| Formula | Space group | Case | Method | Seebeck coefficient at 600 K (doping 1e+18 per cm³) [μV/K] | Seebeck coefficient at 600 K (doping 1e+19 per cm³) [μV/K] | Seebeck coefficient at 600 K (doping 1e+20 per cm³) [μV/K] | Seebeck coefficient at 600 K (doping 1e+21 per cm³) [μV/K] |
|---|---|---|---|---|---|---|---|
| Ba1 La2 O4 | No. 63 | mobile electrons | HSE06+SOC | -543 | -346 | -163 | -47 |